First-principles data

compound	space group	case	functional	remark	log10 of the permeability in atoms/(m s) (100 °C)	log10 of the permeability in atoms/(m s) (400 °C)	log10 of the permeability in atoms/(m s) (800 °C)
tungsten mononitride (WN)	No. 221	Br hopping between interstitial positions, at rest Br takes a site of N and pushes that atom out, under 1 bar of Br2, as if the solution stayed dilute and no compound formed	r²SCAN + harmonic transition-state theory	not checked against measurements; the lowest interstitial has a host atom off its site, which may take a high barrier to reach; in the undisturbed crystal it would dissolve less, bind to vacancies much more strongly and perhaps move faster; the small cell strains the interstitial, raising its energy; one saddle of the network is mostly a move of host atoms, with an assumed prefactor; a lower path may have been missed	-125.0	-61.9	-32.6
platinum dialuminide (PtAl2)	No. 225	P hopping between interstitial positions, at rest P takes a site of Pt and pushes that atom out, under 1 bar of P2, as if the solution stayed dilute and no compound formed	RPBE + harmonic transition-state theory on rescaled r²SCAN geometries and vibrations	not checked against measurements; the lowest interstitial has a host atom off its site, which may take a high barrier to reach; in the undisturbed crystal it would dissolve less, bind to vacancies much more strongly and perhaps move faster; reaching this path from the most stable site may cost more; beyond the dilute limit, so only a formal value	-1.1	7.5	11.6
WSi2	I4/mmm	H migration by the interstitial mechanism, no tunneling, in the fastest direction, within the (001) plane, under 1 bar of H2, as if the solution stayed dilute and no compound formed	RPBE + harmonic transition-state theory on rescaled r²SCAN geometries and vibrations	not checked against measurements	-6.1	5.3	10.5
molybdenum monocarbide (MoC)	No. 187	F hopping between interstitial positions, on the way F takes a site of C and pushes that atom out, in the fastest direction, along [001], under 1 bar of F2, as if the solution stayed dilute and no compound formed	PBEsol + harmonic transition-state theory on rescaled r²SCAN geometries and vibrations	not checked against measurements	-48.5	-18.8	-4.9